We ran DFT-r2SCAN on Bi2(SeO4)(TeO3)2 (C2/c) and found that its effective mass of holes at 17° to the a-axis is 4.1 m₀, its hole eff. mass (17° from ab-plane normal) is 9.8 m₀ and its hole mass along the b-axis is 12 m₀.
When C15H18INO (P-1) is calculated with r2SCAN+rVV10, the hole effective mass at 14° from the normal to the ac plane is 2.6 m₀, the effective mass of holes in a direction inclined at 12° to [101] is 7.7 m₀ and the effective mass of holes in a direction inclined at 23° to [10−1] is 12 m₀.
We ran DFT-r2SCAN on CuInHfSe2S (Cmcm) and found that its hole mass along the b-axis is 0.25 m₀, its mh* (∥ c) is 0.42 m₀ and its hole mass along the a-axis is 1.0 m₀.
We ran r2SCAN+rVV10 on Bi3GaS6 (Cmc21) and found that its mh* (∥ c) is 1.2 m₀, its hole mass along the a-axis is 1.5 m₀ and its hole mass along the b-axis is 4.3 m₀.
We ran r2SCAN+U on La9Ni5O19 (Fmm2) and found that its hole mass along the a-axis is 0.69 m₀.
We ran DFT-r2SCAN on Ba2ZnV2O8 (P21/c) and found that its hole effective mass at 8° from the c axis is 16 m₀ and its hole mass along the b-axis is 33 m₀.
When K3Gd(PO4)2 (P21/m) is calculated with DFT-r2SCAN, the effective mass of holes at 3° to the a-axis is 7.5 m₀, the hole mass along the b-axis is 10 m₀ and the hole eff. mass (3° from ab-plane normal) is 20 m₀.
When Ba4PtO6 (R-3c) is calculated with DFT-r2SCAN, the mh (∥ ab) is 1.8 m₀ and the mh* (∥ c) is 1.3 m₀.
We ran DFT-r2SCAN on LiTlSeO4 (P63) and found that its mh (∥ ab) is 4.6 m₀ and its mh* (∥ c) is 4.8 m₀.
We ran DFT-r2SCAN on Na2ScInSe4 (P2/m) and found that its hole mass along the b-axis is 0.36 m₀, its effective mass of holes at 3° to the a-axis is 1.9 m₀ and its hole eff. mass (3° from ab-plane normal) is 4.5 m₀.
We ran DFT-r2SCAN on Hg3AsS4Cl (P63mc) and found that its mh (∥ ab) is 8.0 m₀ and its mh* (∥ c) is 0.78 m₀.
When LiSr2CuP2 (P-6m2) is calculated with DFT-r2SCAN, the mh (∥ ab) is 0.24 m₀ and the mh* (∥ c) is 1.6 m₀.
We ran DFT-r2SCAN on RbAg2TiF8 (P-1) and found that its effective mass of holes in a direction inclined at 3° to [1−11] is 4.3 m₀ and its effective mass of holes in a direction inclined at 28° to [111] is 11 m₀.
When Cs2Tl3Cl5 (C2/m) is calculated with r2SCAN+rVV10, the mh at 6° to the (100) plane normal is 1.4 m₀, the hole mass along the b-axis is 6.8 m₀ and the hole effective mass at 6° from the c axis is 11 m₀.
When TlNpVBr6 (P-31c) is calculated with r2SCAN+U+rVV10, the mh (∥ ab) is 47 m₀.
We ran r2SCAN+rVV10 on Ba3Sr3Sb2N2 (P63/mmc) and found that its mh (∥ ab) is 0.56 m₀ and its mh* (∥ c) is 0.22 m₀.